DFT results

PBEsol predicts that AgTe2Y (Pmm2) has a Voigt–Reuss–Hill shear modulus of 15.83 GPa, a Young's modulus E in the Hill approximation of 42.30 GPa, a Poisson's ratio (Hill) of 0.336, a longitudinal wave velocity of the polycrystalline aggregate of 3.046 km s⁻¹, a speed of sound (shear waves, polycrystal) of 1.513 km s⁻¹ and a Debye temperature ΘD from the average sound velocity of 168.2 K.

PET-OMAD-S+D3(BJ) (machine-learned potential) predicts that ordered Zn0.4Mg0.6Te (I-4m2) has a volume of 30 Å³ per atom.

PBEsol gives ordered Mg0.5Cd0.25Zn0.25O (R3m) (ε_[0001] = +2%, uniaxial) an E(ε) − E(0) of 3.023 meV atom⁻¹ and a uniaxial stress σ (positive in tension) of 5.033 GPa.

PBEsol gives InLi5O4 (C2/m) a volume of 11 Å³ per atom.

r²SCAN gives NbPtRhRu (Pmmm) (same cell size and shape as MoRuRhPt) a mean nearest-neighbor separation of 2.693 Å and a mean Nb-site bond distance (CN = 12) of 2.729 Å.

vdW-DF3-opt2 gives CdCu2GeSe3Te (Cm) (ε_[010] = -0.5%, uniaxial) a volume of 25 Å³ per atom.

PBEsol gives SZn (P63mc) (under an applied pressure of 10 GPa) a lowest zone-center optical phonon frequency (negative if imaginary) of 18.51 cm-1, an average high-frequency dielectric constant of 6.111, a direction-averaged n(0) of 2.472 and an extraordinary minus ordinary refractive index of 0.005. When SZn (phase not stated) at ambient pressure is measured, the refractive index is 2.36 (optical region). When SZn (wurtzite, P63mc) at ambient pressure is measured, the size of the birefringence is 0.004 (single crystal, at 1400 nm). When SZn (zincblende, F-43m) at ambient pressure is measured, the electronic permittivity is 5.14.

r²SCAN gives Br6NaRb2Tl (R-3) (same cell size and shape as NaRb2TlCl6) a static relative permittivity of 8.